First-principles data

Task: estimate the r2SCAN result for tetragonal indium aluminum phosphide InAl3P4 in P-4m2, No. 115 (under 1 GPa).
Answer: lowest Γ-point phonon frequency excluding acoustic modes (imaginary reported as negative) 80.74 cm^-1, mean phonon thermal conductivity κph at a temperature of 300 K 35.95 W m⁻¹ K⁻¹, lattice thermal conductivity perpendicular to the c axis at room temperature 43.38 W m⁻¹ K⁻¹, lattice thermal conductivity κL along c at room temperature 21.09 W m⁻¹ K⁻¹ and mean κ_lat of the monoisotopic crystal at room temperature 36.01 W m⁻¹ K⁻¹

Task: estimate the PET-MAD-S 1.6 (machine-learned potential) result for tetragonal scandium sulfide Sc3S4 in I4/mmm, No. 139.
Answer: ΔEf -2.19 eV atom⁻¹

Q: What does PBEsol give for monoclinic Ba4P2IBr in P2/m, No. 10 (remark: doubtful)?
A: The mean electronic dielectric constant ε∞ is 6.020 and the long-wavelength refractive index n∞ averaged over polarisation directions is 2.454.

Q: What does LDA give for tetragonal Sr-Pb-Bi compound SrPb2Bi in P4/mmm, No. 123 ((110) biaxial strain, ε∥ = +1.6%, ε⊥ = 0)?
A: The calculated band gap is 0.00 eV.